First-principles data

[SCAN] Tl2SiF6 (space group Fm-3m): harmonic mean of the directional hole effective masses = 1.173 m₀
[PBE] Y2HfZrO7 (space group Cm), on the lattice of Y2HfGeO7 (remark: doubtful): harmonic mean of the directional hole effective masses = 1.862 m₀